Calculated properties

A (11-20) slab of RuCoAl4 (space group R-3m, No. 166) (6.1 Å film) was studied in GGA-PBEsol, where its work function equals 4.5 eV. A (1 1 0) slab of tantalum monocarbide (space group F-43m, No. 216) (3.4 Å film) was studied in r²SCAN, where its work function equals 4.4 eV. As measured, TaC (Fm-3m) has a work function of 3.8 eV. The (010) surface of V2TaMoC4 (space group C2/m) (4.5 Å film) was studied in vdW-DF-cx, where its work function equals 4.2 eV. A (11-20) slab of HfMoN2 (space group P-6m2, No. 187) (7.2 Å film) was studied in GGA-PBE, where its work function equals 3.1 eV.